DFT results

r2SCAN meta-GGA run on V₆SiAs in Pm-3, #200, substitutional aluminum on the arsenic site, site fraction 1/4 finished: energy of substitution = 1.66 eV
r2SCAN meta-GGA run on wurtzite CdS in P63mc, (11-20) surface, 6.2 Å film finished: ionization potential (IP) = 6.31 eV [measured: CdS (P63mc): ionisation energy = 7.21 eV]
PW91 run on indium phosphide, (110) film, with a thickness of about 10 Å finished: calculated bandgap energy = 0.00 eV
PET-OMat-S (machine-learned potential) run on Ca₆Ag₆As₅P in P-6, #174 finished: polycrystalline shear modulus in the Voigt-Reuss-Hill approximation = 36.41 GPa, polycrystalline Young's modulus (Hill) = 90.78 GPa, maximum zone-centre vibrational frequency of the computational cell = 232.5 cm⁻¹, CaAgP–CaAgAs mixing energy (P-62m endmembers as reference) = 0.474 meV atom⁻¹
DFT (PBE) run on NiAs-type CrSb in P63/mmc finished: N(E) within ~0.2 eV of E_F = 0.553 states/eV per atom, Fermi-surface average of v_F = 4.672 10⁵ m/s, spin polarisation of the electronic states near the Fermi level = 33.98 %, maximum local spin moment = 2.856 μ_B [measured: ordered moment = 2.8 μB (NiAs type, for Cr, neutron diffraction)]
r2SCAN+rVV10 run on 1T-SnSSe, sheet, thickness of 3 layers finished: cleaving energy = 0.29 J/m^2
DFT (PBEsol) run on Na₂In₃Sn₃ in Pmmm, #47 finished: N(E) within ~0.4 eV of E_F = 0.477 states/eV per atom
HSE06@PBE run on 3C-silicon carbide(110), 10.8 Å layer with hydrogen surface passivation finished: calculated lowest direct bandgap = 2.855 eV [measured: bulk SiC (3C, F-43m): smallest direct gap = 6.0 eV (298 K)]
optB86b-vdW run on Pt₄Ni₄Ge₃Si₅ in Pm, #6, substitutional gallium on the platinum site (site 2 of 4), 25% Ga-doped finished: N(E) within ~0.4 eV of E_F = 0.341 states/eV per atom
DFT-LDA run on Mo₄Se₄TeS₃ in Cm, #8, neutral antisite sulfur on the selenium sublattice (site 3 of 4), supercell size: 24 atoms, reference: pure elements (remark: doubtful: it includes the strain energy of another functional's geometry) finished: formation energy E_f = -0.79 eV
HSE06@PBE run on cadmium fluoride, (111) film, approx. thickness 10 Å, H instead of the outermost F finished: electron affinity = 3.13 eV
DFT (PBEsol) run on NbAl in P-6m2, (11-20) surface, 7.3 Å film (remark: doubtful) finished: N(E) within ~0.2 eV of E_F = 0.847 states/eV per atom